With PBEsol+DMFT, we obtain for V$_{2}$Au$_{3}$ in P4/nmm, tetragonal a theoretical band gap of 0.00 eV.